{"compound": "gaseous BMeI2", "system": "name: diiodo(methyl)borane", "method": "PBE0-D3(BJ)//ωB97X-D3(BJ)", "remark": "not checked against measurements", "adiabatic ionization potential with rearrangement of the cation [eV]": 8.93, "EA_vert [eV]": 0.41, "electron affinity (adiabatic) [eV]": 0.84, "vertical electron detachment energy of the anion [eV]": 1.68}
{"compound": "gaseous GaH2(NEt2)", "system": "name: (diethylamido)dihydridogallium", "method": "CCSD(T)//ωB97X-D3(BJ)", "remark": "not checked against measurements", "adiabatic ionization potential [eV]": 7.82}
{"compound": "gaseous AlClI", "system": "name: chloroiodoaluminium", "method": "PBE0-D3(BJ)//ωB97X-D3(BJ)", "adiabatic ionization potential [eV]": 7.57}
{"compound": "gaseous Ti(tBu)Cl3", "system": "name: (tert-butyl)trichlorotitanium", "method": "PBE0-D3(BJ)//ωB97X-D3(BJ)", "remark": "not checked against measurements; the ion is at best metastable", "adiabatic ionization potential [eV]": 8.32}